| formula | space group | functional | remark | net spin moment [μB/atom] |
|---|---|---|---|---|
| orthorhombic intermetallic Zr2Ir2Zn | Immm | DFT-r2SCAN | - | 0.00 |
| tetragonal yttrium magnesium germanide (YMg2Ge2) | P4/mmm | DFT-r2SCAN | - | 0.00 |
| orthorhombic intermetallic Y2Ir2Al | Immm | DFT-r2SCAN | - | 0.00 |
| orthorhombic intermetallic Lu2Ir2Ga | Immm | DFT-r2SCAN | - | 0.00 |
| tetragonal strontium iridium silicide (SrIr2Si2) | I4/mmm | r²SCAN+rVV10 | - | 0.00 |
| rhombohedral Ba2AgO2Cl | R-3m | r²SCAN+rVV10 | - | 0.00 |
| cristobalite-type BPO4 | I-4 | DFT-r2SCAN | - | 0.00 |
| tetragonal intermetallic LaMg2Ga2 | P4/mmm | DFT-r2SCAN | - | 0.00 |
| tetragonal cerium magnesium germanide (CeMg2Ge2) | P4/mmm | DFT-r2SCAN | - | 0.00 |
| tetragonal calcium cobalt sulfide (Ca15CoS16) | I4/mmm | DFT-r2SCAN | - | 0.09 |
| Ca15CrS16 | I4/mmm | DFT-r2SCAN | the magnetic order is undecided | 0.12 |
| cubic Si31Bi | I-43m | DFT-HSE06 | - | 0.00 |
| cubic titanium tin boride (Ti3SnB) | Pm-3m | r²SCAN+rVV10 | - | 0.00 |
| tetragonal calcium iridium germanide (CaIr2Ge2) | I4/mmm | r²SCAN+rVV10 | - | 0.00 |
| cubic Ga27As26S | F-43m | r²SCANh | - | 0.00 |